First-principles data

Within DFT-r2SCAN, the (Lu_Hf + Cu_i) complex in monoclinic HfO2 (in the q = -2 charge state) (remark: such values missed their lab check, which had only other elements) is found to have an initial-state Hf 4f core-level shift ΔEB with respect to the perfect crystal for the atom at 3.1 Å from the defect centre of -0.82 eV, an initial-state Hf 4f core-level shift ΔEB with respect to the perfect crystal for the atom at 3.3 Å from the defect centre of -0.33 eV, an initial-state Hf 4f core-level shift ΔEB with respect to the perfect crystal for the atom at 3.5 Å from the defect centre of -0.83 eV, an initial-state Hf 4f core-level shift ΔEB with respect to the perfect crystal for the atom at 4.0 Å from the defect centre of -0.61 eV, an initial-state Hf 4f core-level shift ΔEB with respect to the perfect crystal for the atom at 5.6 Å from the defect centre of -0.58 eV and an initial-state Hf 4f core-level shift ΔEB with respect to the perfect crystal for the atom at 5.9 Å from the defect centre of -0.59 eV.